Computed values

Compound	Symmetry	System	Method	Remark	Result
C6Cl6 (hexachlorobenzene)	P2_1/c, No. 14	-	HSE06+D3(BJ)	-	electron effective mass 2.40 m_e
In4PAsSb2	Aem2	at 1.5 GPa	DFT-PBEsol	-	volume 30 Å³/atom
Hf2Pt2GaBi	P-4m2, No. 115	-	PET-OMat-S+D3(BJ) (machine-learned potential)	-	shear modulus (Hill average) 58.30 GPa; Young's modulus (Hill average) 154.7 GPa; elastic constant C11 231.0 GPa; elastic constant C12 99.23 GPa; elastic constant C13 115.2 GPa; elastic constant C33 217.9 GPa
Mg2Pb3S3Se2	Imm2, No. 44	+2% biaxial strain in the (001) plane	PET-OMAD-S (machine-learned potential)	-	energy relative to the unstrained cell 5.552 meV/atom; mean in-plane stress, positive in tension 1.831 GPa
Cd3BeS3Se	P4/mmm, No. 123	-	PET-MAD-S 1.6 (machine-learned potential)	-	volume 19 Å³/atom
Sn4PbSe5	I4/m	-	DFT-PBEsol	-	volume 27 Å³/atom
Hf3B2	P4/mbm, No. 127	-	DFT-PBEsol	-	formation energy -0.5 eV/atom
Y2NiAl4Ge2	I4/mmm, No. 139	-	MS-B86bl	doubtful	density of states within about 0.2 eV of the Fermi level 0.356 states/eV per atom